PBEsol run on CuSnBi (space group F-43m), at 1.5 GPa finished: atomic volume = 23.2 A^3/atom
PET-OMat-S (machine-learned potential) run on Ta4N3 (space group I4/mmm, No. 139), +2.4% axial strain along [001] at fixed cross-section (remark: without LO-TO splitting) finished: ω_max(Γ) = 560 1/cm